HSE06 predicts that a Si dangling bond (backed by three O) with Sb in place of the Si near the interface of SiO2 on Si(001) (3.1 Å into the amorphous SiO2 from interface 1) (remark: one site in one model; shallow levels aren't counted) has a defect charge stable across the Si bandgap of 0.00 e.